WSTe [P-6m2], point defect Sb(Te), site fraction 1/8 by MACE-MPA-0+D3(BJ) (machine-learned potential) -> substitution energy 0.41 eV
PbSn2SSe2 [P3m1], point defect In(Pb), site fraction 1/4 by DFT (PBEsol) (remark: doubtful) -> substitution energy 0.37 eV
hexagonal NiTe, point defect Co(Ni), biaxial ε∥ = +0.5% on (0001), doping level 1/16 by PET-OMat-S (machine-learned potential) -> substitution energy 0.24 eV
Cd2SSe [R3m], Bi substituting for Cd (next to 1 S and 3 Se), under -3% of biaxial strain in the (0001) plane ({111} on the underlying cubic axes), 1 in 14 by DFT (PBEsol) -> substitution energy 2.17 eV